Computed values

Calculations on H2O adsorbed on Si-terminated IrSi(011) (axes b < a < c) precovered with 5.1 OH per nm² (1.57 nm² cell) with r²SCAN+rVV10//rev-vdW-DF2 (remark: the same calculation in rev-vdW-DF2 missed its lab check on clean surfaces; it binds differently on the clean surface) yield a change in adsorption energy from the clean surface (positive if weaker) of 0.13 eV.